Task: estimate the GFN1-xTB (tight binding) result for rhombohedral Ir6 Pt1 (R-3m, No. 166) (uniaxially strained by +1% along [0001]).
Answer: strain-induced change in total energy 0.901 meV per atom and uniaxial tensile stress (negative in compression) 1.924 GPa

Q: What does r2SCAN give for Sn2Si3 (R-3m)?
A: The calculated bandgap energy is 0.00 eV.